Simulation summary

| compound | space group | case | theory | V/N [Å³ per atom] |
|---|---|---|---|---|
| CsK₄CuO₂Se | No. 123 | uniaxially strained by +0.75% along [001] | MACE-MPA-0 (machine-learned potential) | 29.9 |
| Cd₂SnSiSb₄ | No. 82 | - | PBEsol | 32.0 |